Within r2SCAN+U, Cu3GaO14V4 (P1, #1) is found to have a vanadium 3d occupation number per atom of 2.9, an occupied V 3d band centre relative to the VBM of -5.22 eV, an oxygen 2p occupation number per atom of 4.9 and an occupied O 2p band centre relative to the VBM of -4.48 eV.

C32H36N2 (P-1) was studied in r2SCAN+rVV10, where its carbon 2p occupation number per atom equals 2.9, its occupied C 2p band centre relative to the VBM equals -5.62 eV, its hydrogen 1s occupation number per atom equals 0.7, its occupied H 1s band centre relative to the VBM equals -6.23 eV, its nitrogen 2p occupation number per atom equals 3.4 and its occupied N 2p band centre relative to the VBM equals -4.78 eV.

Ca3O6Se (P21/c, #14) was studied in r²SCAN, where its selenium 4p occupation number per atom equals 1.4, its occupied Se 4p band centre relative to the VBM equals -5.77 eV, its oxygen 2p occupation number per atom equals 5.1 and its occupied O 2p band centre relative to the VBM equals -1.98 eV.

BaCaIr2N2 (P-4m2, #115) was studied in r²SCAN, where its barium 5p occupation number per atom equals 6.0, its centroid of the occupied Ba 5p PDOS (E_F = 0) equals -13.23 eV, its iridium 5d occupation number per atom equals 7.7, its centroid of the occupied Ir 5d PDOS (E_F = 0) equals -2.51 eV, its nitrogen 2p occupation number per atom equals 4.2 and its centroid of the occupied N 2p PDOS (E_F = 0) equals -4.83 eV.

calcium carbonate-IIIb was studied in r²SCAN, where its carbon 2p occupation number per atom equals 1.4, its occupied C 2p band centre relative to the VBM equals -5.93 eV, its oxygen 2p occupation number per atom equals 4.9 and its occupied O 2p band centre relative to the VBM equals -3.06 eV.

C14H11BrO2S (P21, #4) was studied in r2SCAN+rVV10, where its carbon 2p occupation number per atom equals 2.8, its occupied C 2p band centre relative to the VBM equals -5.07 eV, its hydrogen 1s occupation number per atom equals 0.7, its occupied H 1s band centre relative to the VBM equals -5.99 eV, its oxygen 2p occupation number per atom equals 4.4 and its occupied O 2p band centre relative to the VBM equals -3.88 eV.

Within r²SCAN, AlNb6Rh (Pm-3, #200) is found to have a niobium 4d occupation number per atom of 4.2, a centroid of the occupied Nb 4d PDOS (E_F = 0) of -2.20 eV, a rhodium 4d occupation number per atom of 8.1, a centroid of the occupied Rh 4d PDOS (E_F = 0) of -3.37 eV, an aluminum 3p occupation number per atom of 2.2 and a centroid of the occupied Al 3p PDOS (E_F = 0) of -2.85 eV.

Within r2SCAN+rVV10, Tl3Y2ScTe6 (C2/m) is found to have a tellurium 5s occupation number per atom of 1.7, an occupied Te 5s band centre relative to the VBM of -11.42 eV, a tellurium 5p occupation number per atom of 4.6 and an occupied Te 5p band centre relative to the VBM of -2.89 eV.

Within r²SCAN, In2Mg6Sn (P42/mnm, #136) is found to have a tin 5p occupation number per atom of 3.4 and a centroid of the occupied Sn 5p PDOS (E_F = 0) of -2.95 eV.

Within r2SCAN+U, F12NiRb2Rh3 (R-3m, #166) is found to have a rubidium 4p occupation number per atom of 6.0, a centroid of the occupied Rb 4p PDOS (E_F = 0) of -11.40 eV, a nickel 3d occupation number per atom of 8.1, a centroid of the occupied Ni 3d PDOS (E_F = 0) of -4.36 eV, a rhodium 4d occupation number per atom of 7.2 and a centroid of the occupied Rh 4d PDOS (E_F = 0) of -2.97 eV.

Within r²SCAN, NaO7S2Tl (P-1, #2) is found to have a thallium 6s occupation number per atom of 1.9, an occupied Tl 6s band centre relative to the VBM of -1.60 eV, a thallium 6p occupation number per atom of 0.4, an occupied Tl 6p band centre relative to the VBM of -3.73 eV, a sulfur 3p occupation number per atom of 1.3 and an occupied S 3p band centre relative to the VBM of -6.27 eV.

Within r2SCAN+rVV10, C6H12CuN2O4 (P21/c, #14) is found to have a nitrogen 2p occupation number per atom of 3.5, an occupied N 2p band centre relative to the VBM of -5.69 eV, a hydrogen 1s occupation number per atom of 0.6, an occupied H 1s band centre relative to the VBM of -5.69 eV, a copper 3d occupation number per atom of 9.3 and an occupied Cu 3d band centre relative to the VBM of -2.05 eV.

Within r²SCAN, NaO14P4Rh2 (P-1, #2) is found to have a rhodium 4d occupation number per atom of 7.1, a centroid of the occupied Rh 4d PDOS (E_F = 0) of -2.73 eV, a phosphorus 3p occupation number per atom of 1.1, a centroid of the occupied P 3p PDOS (E_F = 0) of -6.69 eV, an oxygen 2p occupation number per atom of 5.0 and a centroid of the occupied O 2p PDOS (E_F = 0) of -4.39 eV.

Within r²SCAN, Ti4Cr2Ge5 (Ibam) is found to have a titanium 3d occupation number per atom of 3.0, a centroid of the occupied Ti 3d PDOS (E_F = 0) of -1.89 eV, a chromium 3d occupation number per atom of 5.1, a centroid of the occupied Cr 3d PDOS (E_F = 0) of -2.38 eV, a germanium 4s occupation number per atom of 1.4 and a centroid of the occupied Ge 4s PDOS (E_F = 0) of -9.29 eV.

Within r²SCAN, BNi2Sc (P6222, #180) is found to have a scandium 3d occupation number per atom of 1.8, a centroid of the occupied Sc 3d PDOS (E_F = 0) of -2.49 eV, a nickel 3d occupation number per atom of 8.8, a centroid of the occupied Ni 3d PDOS (E_F = 0) of -2.43 eV, a boron 2p occupation number per atom of 2.8 and a centroid of the occupied B 2p PDOS (E_F = 0) of -3.87 eV.

BSeTa (R-3m, #166) was studied in r2SCAN+rVV10, where its tantalum 5d occupation number per atom equals 4.0, its boron 2p occupation number per atom equals 2.5, its selenium 4p occupation number per atom equals 4.2 and its centroid of the occupied Se 4p PDOS (E_F = 0) equals -3.69 eV.

BaRhSn (P21/c, #14) was studied in r²SCAN, where its barium 5p occupation number per atom equals 6.0, its centroid of the occupied Ba 5p PDOS (E_F = 0) equals -13.64 eV, its rhodium 4d occupation number per atom equals 8.7, its centroid of the occupied Rh 4d PDOS (E_F = 0) equals -1.92 eV, its tin 5s occupation number per atom equals 1.6 and its centroid of the occupied Sn 5s PDOS (E_F = 0) equals -7.34 eV.

Within r2SCAN+rVV10, CaBiS2F (P4/nmm) is found to have a fluorine 2p occupation number per atom of 5.8 and an occupied F 2p band centre relative to the VBM of -5.03 eV.

AuMg2Zn (P21/m, #11) was studied in r²SCAN, where its gold 5d occupation number per atom equals 9.8, its centroid of the occupied Au 5d PDOS (E_F = 0) equals -5.25 eV, its zinc 3d occupation number per atom equals 10 and its centroid of the occupied Zn 3d PDOS (E_F = 0) equals -7.71 eV.

Eu2(C2O4)(HPO3)2·4H2O (P-1, #2) was studied in r²SCAN, where its europium 5d occupation number per atom equals 1.1, its occupied Eu 5d band centre relative to the VBM equals -3.49 eV, its europium 4f occupation number per atom equals 6.1, its occupied Eu 4f band centre relative to the VBM equals -0.88 eV, its hydrogen 1s occupation number per atom equals 0.5 and its occupied H 1s band centre relative to the VBM equals -5.48 eV.

FeTaTe5 (Cmcm, #63) was studied in r2SCAN+rVV10, where its iron 3d occupation number per atom equals 6.8, its centroid of the occupied Fe 3d PDOS (E_F = 0) equals -2.50 eV, its tantalum 5d occupation number per atom equals 4.1, its centroid of the occupied Ta 5d PDOS (E_F = 0) equals -2.77 eV, its tellurium 5s occupation number per atom equals 1.9 and its centroid of the occupied Te 5s PDOS (E_F = 0) equals -11.39 eV.

Within r²SCAN, Au2Ca3Ge (Cmmm, #65) is found to have a gold 5d occupation number per atom of 9.8, a centroid of the occupied Au 5d PDOS (E_F = 0) of -4.57 eV, a germanium 4s occupation number per atom of 1.8, a centroid of the occupied Ge 4s PDOS (E_F = 0) of -7.96 eV, a germanium 4p occupation number per atom of 3.8 and a centroid of the occupied Ge 4p PDOS (E_F = 0) of -1.61 eV.

sodium zinc orthosilicate (Pc, #7) was studied in r²SCAN, where its zinc 3d occupation number per atom equals 9.9, its occupied Zn 3d band centre relative to the VBM equals -3.86 eV, its silicon 3p occupation number per atom equals 0.9, its occupied Si 3p band centre relative to the VBM equals -3.68 eV, its oxygen 2p occupation number per atom equals 5.3 and its occupied O 2p band centre relative to the VBM equals -2.20 eV.

SbSe3Y4 (Cmmm, #65) was studied in r2SCAN+rVV10, where its yttrium 4d occupation number per atom equals 2.2, its antimony 5s occupation number per atom equals 1.5, its centroid of the occupied Sb 5s PDOS (E_F = 0) equals -10.17 eV, its antimony 5p occupation number per atom equals 3.9, its centroid of the occupied Sb 5p PDOS (E_F = 0) equals -3.12 eV and its selenium 4p occupation number per atom equals 4.6.